Al2ScN3 (P3m1), on the lattice of Al2GaN3; GGA-PBEsol (remark: without LO-TO splitting); ω_max(Γ) 871 1/cm